Computed values

At the PBEsol level, monoclinic In₂ScAlN₄ [Pm, no. 6] (+3% equibiaxial strain in (100), other strain components zero) shows an electron effective mass of 0.14 m_0.

At the SCAN level, beta-carborundum (ε_[001] = -0.5%, uniaxial) (remark: doubtful: the result may have an error that comes from the set-up or the analysis) shows an electron effective mass of 0.29 m_0. Experimentally, unstrained SiC (cubic, F-43m) has an electron mass of 0.345 m_e (average mass at X valley).